ThSe2Cl2 in C2/m by r2SCAN+D3(BJ) -> mean distance from Th to its 8 nearest neighbours 2.891 Å